Calculated properties

1. (0001) face of beta-Si₃N₄ carrying 6.0 NH₂ and 6.0 NH groups per square nanometer, etch step (*N)2(*NH)Si(CH3) + H2O(g) → (*N)2(*NH)Si(OH) + CH4(g) (H2O replacing CH3), 1.50 nm² cell: r2SCAN+rVV10 (remark: the saddle may be that of another motion) Si-O distance at the transition state (a bond that the reaction forms) 3.36 Å, C-H distance at the transition state (a bond that the reaction forms) 1.10 Å, O-H distance at the transition state (a bond that the reaction breaks) 2.26 Å, Si-C distance at the transition state (a bond that the reaction breaks) 4.19 Å